DFT results

With GGA-PBEsol, we obtain for Ag2CdSiS4 (I-42m, #121) a lowest optical phonon at the zone centre (negative if imaginary) of 36.51 cm⁻¹.